DFT results

DFT (r2SCAN) predicts that B₂Zr (P6/mmm, No. 191) (AlB₂-type, (101̄0)[0001] shear, other stress components relaxed) has a τ_true(γ = 21%) of 43.9 GPa, a τ_true(γ = 24.5%) of 47.5 GPa, a τ_true(γ = 26.2%) of 48.1 GPa and a τ_true(γ = 27.1%) of 48.1 GPa.